Computed values

CaNaN4 in I4_1/amd by r2SCAN+rVV10 → magnetic moment 0.00 Bohr magnetons per atom
CrMnK2O4 in I-4 by r2SCAN+U → magnetic moment 0.38 Bohr magnetons per atom
Pa3ScS4 in Pm-3m by r²SCAN (remark: the magnetic order is undecided) → magnetic moment 0.19 Bohr magnetons per atom
Zn4AgCa4 in I4/mmm by r²SCAN → magnetic moment 0.00 Bohr magnetons per atom
Fe4NdSb12 in Im-3 by r²SCAN (remark: 4f moments left out) → magnetic moment 0.00 Bohr magnetons per atom
AuFeF6 in I4/m by r2SCAN+U → magnetic moment 0.00 Bohr magnetons per atom
PdNiF6 in R-3 by r2SCAN+U → magnetic moment 0.25 Bohr magnetons per atom [measured: saturation moment per atom = 0.177 μB (LiSbF6 type, 4.2 K, magnetization vs 1/H)]
Ga2Rh3Sr in P6/mmm by r²SCAN → magnetic moment 0.00 Bohr magnetons per atom
RuFeLaO6 in P2_1/m by r2SCAN+U → magnetic moment 0.00 Bohr magnetons per atom
ordered Cs0.5K0.5TlF3 in Fm-3m by r²SCAN → magnetic moment 0.00 Bohr magnetons per atom
TcVB2 in Pmc2_1 by r²SCAN → magnetic moment 0.00 Bohr magnetons per atom
Ti2AgCd in P4/mmm by optB86b-vdW (remark: the magnetic order is undecided) → magnetic moment 0.06 Bohr magnetons per atom